Simulation summary

Compound	Symmetry	Theory	Result
Sr2Ni3CuAs4	P-4m2, #115	DFT (r2SCAN)	Sr 4d projected DOS at the Fermi level (states/eV per Sr atom) 0.23; Ni 3d projected DOS at the Fermi level (states/eV per Ni atom) 0.64; Cu 3d projected DOS at the Fermi level (states/eV per Cu atom) 0.15; As 4s projected DOS at the Fermi level (states/eV per As atom) 0.037; As 4p projected DOS at the Fermi level (states/eV per As atom) 0.37
Sc2TiZnO	P4/mmm, #123	DFT (r2SCAN)	Sc 3d projected DOS at the Fermi level (states/eV per Sc atom) 0.49; Ti 3d projected DOS at the Fermi level (states/eV per Ti atom) 1.38; Zn 3d projected DOS at the Fermi level (states/eV per Zn atom) 0.013; O 2p projected DOS at the Fermi level (states/eV per O atom) 0.030
Sr2PdCuSb2	P-6m2	r²SCAN+rVV10	Sr 4d projected DOS at the Fermi level (states/eV per Sr atom) 0.13; Pd 4d projected DOS at the Fermi level (states/eV per Pd atom) 0.25; Cu 3d projected DOS at the Fermi level (states/eV per Cu atom) 0.099; Sb 5s projected DOS at the Fermi level (states/eV per Sb atom) 0.012; Sb 5p projected DOS at the Fermi level (states/eV per Sb atom) 0.35
Zr2NiP	P21/m	DFT (r2SCAN)	Zr 4d projected DOS at the Fermi level (states/eV per Zr atom) 0.79; Ni 3d projected DOS at the Fermi level (states/eV per Ni atom) 0.46; P 3p projected DOS at the Fermi level (states/eV per P atom) 0.074
Ba5Si3	P4/ncc	DFT (r2SCAN)	Ba 5d projected DOS at the Fermi level (states/eV per Ba atom) 0.28; Si 3p projected DOS at the Fermi level (states/eV per Si atom) 0.33
Mn3Pt12Sb	P4/mmm, #123	DFT (r2SCAN)	Mn 3d projected DOS at the Fermi level (states/eV per Mn atom) 0.20; Pt 5d projected DOS at the Fermi level (states/eV per Pt atom) 0.75; Sb 5s projected DOS at the Fermi level (states/eV per Sb atom) 0.038; Sb 5p projected DOS at the Fermi level (states/eV per Sb atom) 0.19
Ti3RhN	Pm-3m, #221	DFT (r2SCAN)	Ti 3d projected DOS at the Fermi level (states/eV per Ti atom) 0.71; Rh 4d projected DOS at the Fermi level (states/eV per Rh atom) 0.59; N 2p projected DOS at the Fermi level (states/eV per N atom) 0.025
Au3Zn2Al2	C2/m, #12	DFT (r2SCAN)	Au 5d projected DOS at the Fermi level (states/eV per Au atom) 0.074; Zn 3d projected DOS at the Fermi level (states/eV per Zn atom) 0.007; Al 3p projected DOS at the Fermi level (states/eV per Al atom) 0.37
ErCuPb	P63mc, #186	DFT (r2SCAN)	Er 5d projected DOS at the Fermi level (states/eV per Er atom) 0.22; Cu 3d projected DOS at the Fermi level (states/eV per Cu atom) 0.033; Pb 6s projected DOS at the Fermi level (states/eV per Pb atom) 0.003; Pb 6p projected DOS at the Fermi level (states/eV per Pb atom) 0.073
Y10Sn4C3	I4/mmm, #139	DFT (r2SCAN)	Y 4d projected DOS at the Fermi level (states/eV per Y atom) 0.56; Sn 5s projected DOS at the Fermi level (states/eV per Sn atom) 0.004; Sn 5p projected DOS at the Fermi level (states/eV per Sn atom) 0.069; C 2p projected DOS at the Fermi level (states/eV per C atom) 0.044
Ag2Au9In	P4/mmm	DFT (r2SCAN)	Ag 4d projected DOS at the Fermi level (states/eV per Ag atom) 0.038; Au 5d projected DOS at the Fermi level (states/eV per Au atom) 0.092; In 5s projected DOS at the Fermi level (states/eV per In atom) 0.15; In 5p projected DOS at the Fermi level (states/eV per In atom) 0.42
BaCu2	I41/amd	DFT (r2SCAN)	Ba 5d projected DOS at the Fermi level (states/eV per Ba atom) 0.70; Cu 3d projected DOS at the Fermi level (states/eV per Cu atom) 0.060
CoPt2Sn4	R-3m, #166	DFT (r2SCAN)	Co 3d projected DOS at the Fermi level (states/eV per Co atom) 0.76; Pt 5d projected DOS at the Fermi level (states/eV per Pt atom) 0.18; Sn 5s projected DOS at the Fermi level (states/eV per Sn atom) 0.053; Sn 5p projected DOS at the Fermi level (states/eV per Sn atom) 0.21
Co8Si	I4/mmm, #139	DFT (r2SCAN)	Co 3d projected DOS at the Fermi level (states/eV per Co atom) 0.62; Si 3p projected DOS at the Fermi level (states/eV per Si atom) 0.27
CuSnSbTe3	P21/m	r²SCAN+rVV10	Te 5p projected DOS at the Fermi level (states/eV per Te atom) 0.16
Zr2Ga2Al	Fdd2, #43	DFT (r2SCAN)	Zr 4d projected DOS at the Fermi level (states/eV per Zr atom) 0.96; Ga 4s projected DOS at the Fermi level (states/eV per Ga atom) 0.015; Ga 4p projected DOS at the Fermi level (states/eV per Ga atom) 0.22; Al 3p projected DOS at the Fermi level (states/eV per Al atom) 0.13
LaPtGa2Ge	I4mm	DFT (r2SCAN)	La 5d projected DOS at the Fermi level (states/eV per La atom) 0.35; La 4f projected DOS at the Fermi level (states/eV per La atom) 0.076; Pt 5d projected DOS at the Fermi level (states/eV per Pt atom) 0.13; Ga 4s projected DOS at the Fermi level (states/eV per Ga atom) 0.053; Ga 4p projected DOS at the Fermi level (states/eV per Ga atom) 0.20; Ge 4s projected DOS at the Fermi level (states/eV per Ge atom) 0.019
TiNb5Sn2	P-4m2, #115	DFT (r2SCAN)	Ti 3d projected DOS at the Fermi level (states/eV per Ti atom) 1.52; Nb 4d projected DOS at the Fermi level (states/eV per Nb atom) 1.46; Sn 5s projected DOS at the Fermi level (states/eV per Sn atom) 0.035; Sn 5p projected DOS at the Fermi level (states/eV per Sn atom) 0.32
Ta2CTeS	P3m1, #156	r²SCAN+rVV10	Ta 5d projected DOS at the Fermi level (states/eV per Ta atom) 0.33; C 2p projected DOS at the Fermi level (states/eV per C atom) 0.026; Te 5s projected DOS at the Fermi level (states/eV per Te atom) 0.006; Te 5p projected DOS at the Fermi level (states/eV per Te atom) 0.20; S 3p projected DOS at the Fermi level (states/eV per S atom) 0.082
Pt2ZrSi	Cmcm, #63	DFT (r2SCAN)	Pt 5d projected DOS at the Fermi level (states/eV per Pt atom) 0.25; Zr 4d projected DOS at the Fermi level (states/eV per Zr atom) 0.57; Si 3p projected DOS at the Fermi level (states/eV per Si atom) 0.26
Ca5Ni15B4	P63/mmc, #194	DFT (r2SCAN)	Ca 3d projected DOS at the Fermi level (states/eV per Ca atom) 0.17; Ni 3d projected DOS at the Fermi level (states/eV per Ni atom) 0.38; B 2p projected DOS at the Fermi level (states/eV per B atom) 0.21
TlAgBiBr6	P-31c, #163	r²SCAN+rVV10	Tl 6s projected DOS at the Fermi level (states/eV per Tl atom) 1.25; Tl 6p projected DOS at the Fermi level (states/eV per Tl atom) 0.038; Ag 4d projected DOS at the Fermi level (states/eV per Ag atom) 0.62; Bi 6s projected DOS at the Fermi level (states/eV per Bi atom) 0.081; Bi 6p projected DOS at the Fermi level (states/eV per Bi atom) 0.097; Br 4p projected DOS at the Fermi level (states/eV per Br atom) 0.55
La6Mg5Ga	Cmmm, #65	DFT (r2SCAN)	La 5d projected DOS at the Fermi level (states/eV per La atom) 1.38; La 4f projected DOS at the Fermi level (states/eV per La atom) 0.13; Ga 4s projected DOS at the Fermi level (states/eV per Ga atom) 0.022; Ga 4p projected DOS at the Fermi level (states/eV per Ga atom) 0.68
Ti4Mo2Au3C3	C2/c, #15	DFT (r2SCAN)	Ti 3d projected DOS at the Fermi level (states/eV per Ti atom) 0.70; Mo 4d projected DOS at the Fermi level (states/eV per Mo atom) 0.68; Au 5d projected DOS at the Fermi level (states/eV per Au atom) 0.13; C 2p projected DOS at the Fermi level (states/eV per C atom) 0.068